DFT results

| crystal | functional | remark | result |
|---|---|---|---|
| CaHf₀.₇₅Sn₀.₂₅O₃–LaScO₃ heterointerface grown on CaHf₀.₇₅Sn₀.₂₅O₃(001) | a dielectric-dependent hybrid + SOC | this method failed a lab check: barrier for electrons | E_c(LaScO₃) - E_c(CaHf₀.₇₅Sn₀.₂₅O₃) 0.179 eV |
| crystalline ScWN₂/amorphous HfO₂ | r2SCAN with HSE06 band edges | a learned potential made the glass; doubtful | hole barrier height 4.291 eV |
| Pnma LaYO3(100) on Pbcn Rh2S3(001) | r2SCAN+rVV10 with HSE06 band edges | - | E_v(LaYO₃) - E_v(Rh₂S₃) -2.33 eV; E_c(LaYO₃) - E_c(Rh₂S₃) 2.88 eV |
| Fm3̄m Rh(110) contact on Pna2₁ BeSiN₂(010) | r2SCAN+rVV10 with HSE06 band edges | this method failed a lab check: a barrier's change between two metals on one substrate | electron barrier height 3.88 eV; hole barrier height 2.62 eV |
| Pm-3m VRh3(111) on P-3m1 HfS2(0001) | r2SCAN+rVV10 | this method failed a lab check: work of separation | work of separation per unit area 1.62 J/m2 |
| Ge(111) covered by LaSn₃ | r²SCAN | - | areal energy density of the interface 0.20 J/m2 |
| CdHf/amorphous HfSiO₄ | r²SCAN | a learned potential made the glass; this method failed a lab check: effective work function on HfO₂ | metal gate effective work function 3.798 eV |
| amorphous La₀.₉Ca₀.₁O₁.₄₅/GaN gate stack | dielectric-dependent PBE0 | a learned potential made the glass | calculated insulator band gap 4.762 eV |
| Si-terminated Ti₃SiC₂(0001)/Na(110) interface | r2SCAN+rVV10 | - | interface separation energy 1.48 J/m2; metal–substrate work of adhesion W_a (not exceeding 2σ_metal) 0.53 J/m2; equilibrium contact angle 0 deg; metal–substrate distance 2.08 angstrom |
| GaAsP (P fraction 0.3125)–GaAsP (P fraction 0.625) heterointerface grown on In₀.₁₈₇₅Al₀.₈₁₂₅P(001) | HSE06 + SOC | - | E_c(GaAs₀.₃₇₅P₀.₆₂₅) - E_c(GaAs₀.₆₈₇₅P₀.₃₁₂₅) 0.040 eV; E_v(GaAs₀.₆₈₇₅P₀.₃₁₂₅) - E_v(GaAs₀.₃₇₅P₀.₆₂₅) 0.179 eV; calculated bandgap of GaAs₀.₆₈₇₅P₀.₃₁₂₅ 1.761 eV; calculated bandgap of GaAs₀.₃₇₅P₀.₆₂₅ 1.981 eV |
| crystalline Nb₃Ru/amorphous HfO₂ | r2SCAN with HSE06 band edges | a learned potential made the glass; doubtful | hole barrier height 3.888 eV |
| SiGe(110) covered by YIn₃ | r²SCAN | - | areal energy density of the interface 0.65 J/m2 |